First-principles data

a-In–Ga–Zn–O with cation ratio In:Ga:Zn = 1:4:1, Ga atom (bonded to 4 O at 1.81 to 1.89 Å) (the higher in coupling of 2 such), sample 2, generated by quenching, no defect introduced by r²SCAN with semicore states (remark: such values missed their lab check; a learned potential made the glass) => ⁷¹Ga QCC (C_Q) 14.2 MHz
amorphous In-Ga-Zn oxide (In:Ga:Zn = 1:1:2), Ga atom (bonded to 4 O; 3.05 Å from the defect) at interstitial H (charge -1; as H on metal; nearest metals Zn at 1.7 Å, In at 2.0 Å, Zn at 2.5 Å, Ga at 3.1 Å and Zn at 3.1 Å) by r²SCAN (remark: such values missed their lab check; a learned potential made the glass; usually not the lowest form at this charge; the sign means little, as η is near 1) => ⁷¹Ga QCC (C_Q) 16.1 MHz, quadrupole asymmetry parameter η 0.91
amorphous InGaZnO4 of low density (4.75 g/cm³), Ga atom (bonded to 4 O at 1.85 to 1.88 Å) (the higher in coupling of 2 such), defect-free, quenched sample 6 by LAK on r²SCAN geometries (remark: such values missed their lab check; a learned potential made the glass) => ⁷¹Ga QCC (C_Q) 19.5 MHz
amorphous indium-gallium oxide (1:5 In:Ga), Ga atom (bonded to 4 O; 3.81 Å from the defect) at an O vacancy (charge 0; the missing O was bonded to 3 Ga; nearest metals Ga at 1.5 Å, Ga at 1.6 Å, Ga at 2.3 Å, In at 3.1 Å and Ga at 3.4 Å) by LAK on r²SCAN geometries (remark: such values missed their lab check; a learned potential made the glass) => ⁷¹Ga QCC (C_Q) -21.7 MHz
a-In–Ga–Zn–O with cation ratio In:Ga:Zn = 3:1:2, Ga atom (neighbours O at 1.82, 1.83 and 1.86 Å; H at 1.73 Å; nearest metal Zn at 2.99 Å; 1.73 Å from the defect) at an O vacancy holding one H (charge -1; as H on metal; the missing O was bonded to 1 In, 1 Ga and 2 Zn; nearest metals Zn at 1.9 Å, Ga at 1.9 Å, Zn at 2.4 Å, In at 3.2 Å and Ga at 3.4 Å) by HSE06 on r²SCAN geometries (remark: such values missed their lab check; a learned potential made the glass; it may ionize in a larger cell; metals trap two of the electrons, and in HSE06 such forms are almost never as stable as charge +1) => ⁷¹Ga QCC (C_Q) 22.0 MHz, quadrupole asymmetry parameter η 0.23
amorphous In-Ga-Zn oxide (In:Ga:Zn = 1:3:2), Ga atom (bonded to 5 O at 1.86 to 2.08 Å), defect-free, quenched sample 5 by r²SCAN (remark: such values missed their lab check; a learned potential made the glass) => ⁷¹Ga QCC (C_Q) 11.8 MHz, quadrupole asymmetry parameter η 0.66
a-In–Ga–Zn–O with cation ratio In:Ga:Zn = 2:1:1, Ga atom (bonded to 4 O; 3.59 Å from the defect) at an O vacancy holding two H (charge 0; as two H on metals; the missing O was bonded to 2 Ga and 1 Zn; nearest metals Ga at 1.9 Å, Zn at 1.9 Å, Ga at 2.2 Å, Ga at 2.8 Å and In at 3.6 Å) by r²SCAN (remark: such values missed their lab check; a learned potential made the glass; includes a lasting rearrangement of the glass; the sign means little, as η is near 1) => ⁷¹Ga QCC (C_Q) 22.5 MHz, quadrupole asymmetry parameter η 0.91
amorphous gallium-zinc oxide (2:1 Ga:Zn), Ga atom (bonded to 4 O; 3.55 Å from the defect) at an O vacancy holding one H (charge -1; as H on metal; the missing O was bonded to 3 Ga; nearest metals Ga at 1.9 Å, Ga at 1.9 Å, Ga at 2.3 Å, Zn at 3.2 Å and Ga at 3.3 Å) by HSE06 on r²SCAN geometries (remark: such values missed their lab check; a learned potential made the glass; metals trap two of the electrons, and in HSE06 such forms are almost never as stable as charge +1) => ⁷¹Ga QCC (C_Q) 22.7 MHz
a-Ga₂O₃, Ga atom (bonded to 4 O; 3.70 Å from the defect) at an O vacancy (charge 0; the missing O was bonded to 3 Ga; nearest metals Ga at 1.7 Å, Ga at 1.9 Å, Ga at 3.1 Å, Ga at 3.2 Å and Ga at 3.7 Å) by LAK on r²SCAN geometries (remark: such values missed their lab check; a learned potential made the glass; includes a lasting rearrangement of the glass; the sign means little, as η is near 1) => ⁷¹Ga QCC (C_Q) 17.7 MHz
amorphous In-Ga-Zn oxide (In:Ga:Zn = 2:2:1), Ga atom (bonded to 4 O; 3.49 Å from the defect) at interstitial H (charge -1; as a hydroxyl; nearest metals Zn at 2.3 Å, Ga at 2.4 Å, Ga at 2.4 Å, In at 2.8 Å and In at 2.9 Å) by HSE06 on r²SCAN geometries (remark: such values missed their lab check; a learned potential made the glass; it may ionize in a larger cell; metals trap two of the electrons, and in HSE06 such forms are almost never as stable as charge +1) => ⁷¹Ga QCC (C_Q) 29.9 MHz
a-In–Ga–Zn–O with cation ratio In:Ga:Zn = 5:1:6, Ga atom (bonded to 4 O at 1.79 to 1.89 Å), sample 3, generated by quenching, no defect introduced by HSE06 on r²SCAN geometries (remark: such values missed their lab check; a learned potential made the glass) => ⁷¹Ga QCC (C_Q) 32.1 MHz
a-In–Ga–Zn–O with cation ratio In:Ga:Zn = 1:2:1, Ga atom (bonded to 4 O; 2.79 Å from the defect) at interstitial H (charge -1; as H on metal; nearest metals Ga at 1.6 Å, Ga at 2.4 Å, Ga at 2.7 Å, Ga at 2.8 Å and Zn at 3.4 Å) by r²SCAN (remark: such values missed their lab check; a learned potential made the glass; usually not the lowest form at this charge) => ⁷¹Ga QCC (C_Q) 24.4 MHz, quadrupole asymmetry parameter η 0.79
amorphous gallium-zinc oxide (5:1 Ga:Zn), Ga atom (bonded to 4 O; to 5 O without the defect; 2.27 Å from the defect) at an O vacancy (charge +2; the missing O was bonded to 3 Ga and 1 Zn; nearest metals Ga at 2.1 Å, Ga at 2.3 Å, Ga at 2.8 Å, Zn at 2.9 Å and Ga at 3.1 Å) by HSE06 on r²SCAN geometries (remark: such values missed their lab check; a learned potential made the glass; includes a lasting rearrangement of the glass) => ⁷¹Ga QCC (C_Q) 15.2 MHz
amorphous gallium-zinc oxide (1:1 Ga:Zn), Ga atom (bonded to 4 O; 3.31 Å from the defect) at an O vacancy (charge +2; the missing O was bonded to 1 Ga and 3 Zn; nearest metals Zn at 2.0 Å, Zn at 2.3 Å, Zn at 2.5 Å, Ga at 3.2 Å and Ga at 3.2 Å) by HSE06 on r²SCAN geometries (remark: such values missed their lab check; a learned potential made the glass; includes a lasting rearrangement of the glass) => ⁷¹Ga QCC (C_Q) -29.3 MHz
amorphous indium-gallium oxide (1:1 In:Ga), Ga atom (bonded to 4 O; 2.29 Å from the defect) at an O vacancy (charge +2; the missing O was bonded to 1 In and 2 Ga; nearest metals In at 2.1 Å, Ga at 2.2 Å, Ga at 2.3 Å, Ga at 2.7 Å and Ga at 3.2 Å) by LAK on r²SCAN geometries (remark: such values missed their lab check; a learned potential made the glass; includes a lasting rearrangement of the glass) => ⁷¹Ga QCC (C_Q) 13.8 MHz
a-In–Ga–Zn–O with cation ratio In:Ga:Zn = 2:3:1, Ga atom (neighbours O at 1.80, 1.83 and 1.86 Å; H at 1.65 Å; nearest metal Ga at 2.89 Å; 1.61 Å from the defect) at an O vacancy holding one H (charge -1; as H on metal; the missing O was bonded to 1 In and 2 Ga; nearest metals Ga at 1.6 Å, Ga at 2.2 Å, In at 2.5 Å, Ga at 2.7 Å and Ga at 3.5 Å) by LAK on r²SCAN geometries (remark: such values missed their lab check; a learned potential made the glass; it may ionize in a larger cell; metals trap two of the electrons, and in HSE06 such forms are almost never as stable as charge +1) => ⁷¹Ga QCC (C_Q) 14.3 MHz, quadrupole asymmetry parameter η 0.44
amorphous indium-gallium oxide (3:1 In:Ga), Ga atom (bonded to 4 O at 1.82 to 1.84 Å), sample 3, generated by quenching, no defect introduced by HSE06 on r²SCAN geometries (remark: such values missed their lab check; a learned potential made the glass) => ⁷¹Ga QCC (C_Q) 15.1 MHz
amorphous In-Ga oxide (In:Ga = 1:2), Ga atom (bonded to 4 O; to 5 O without the defect; 1.79 Å from the defect) at an O vacancy (charge +2; the missing O was bonded to 1 In and 2 Ga; nearest metals Ga at 1.8 Å, Ga at 2.2 Å, In at 2.7 Å, Ga at 3.5 Å and Ga at 3.5 Å) by r²SCAN (remark: such values missed their lab check; a learned potential made the glass; includes a lasting rearrangement of the glass) => ⁷¹Ga QCC (C_Q) 16.9 MHz, quadrupole asymmetry parameter η 0.59
a-In–Ga–Zn–O with cation ratio In:Ga:Zn = 3:1:1, Ga atom (bonded to 4 O at 1.84 to 1.90 Å), sample 4, generated by quenching, no defect introduced by r²SCAN with semicore states (remark: such values missed their lab check; a learned potential made the glass) => ⁷¹Ga QCC (C_Q) -15.8 MHz